First-principles data

compound, case, theory, remark, result
"Cl2/a-InGaZnO4, clean amorphous surface", molecularly adsorbed at 0.86 per nm², RPBE-D3//r2SCAN+rVV10, "not checked against measurements; partly dissociated, with a bond stretched by over 18%; one small patch, and a learned potential made the glass; at best metastable, as a reacted form is lower in r2SCAN+rVV10", ΔE_ads (negative means binding) -0.69 eV
MgO, "oxygen self-interstitial, charge -1, spin 1/2, about D3d symmetry, nucleus: O with 6 Mg at 2.00 to 2.25 Å, 2.47 Å from the atom with the most spin, mean of 6 alike", r2SCAN on HSE06 geometries, this charge is never the stable one; in a test radical the isotropic part was over 25% off the all-electron value, isotropic ¹⁷O hyperfine constant A_iso -9.11 MHz; anisotropic ¹⁷O hyperfine coupling constant b (A∥ = a + 2b) -2.66 MHz